Computed values

compound  case  method  remark  vertical level above valence band of 4H-SiC (charge -1 to 0) [eV]  relaxation energy after the vertical transition (charge -1 to 0) [eV]  mass-weighted displacement ΔQ between the charge states (0/-1) [amu^½ Å]
interstitial C near the interface of SiO2 on the polar faces of 4H-SiC (model 3)  0.6 Å into the amorphous SiO2 from interface 2, the C face, (000-1), of 4H-SiC against SiO2, bonded to 1 C + 1 O at charge +2, bonded to 1 C + 1 H + 1 O + 1 Si at charge -2  HSE06 hybrid DFT  one site in one model; one charge is only metastable; includes a wider rearrangement of the stack; the defect moves or rebonds away from this site; this method missed its lab check; includes rebonding  1.32  2.14  11.4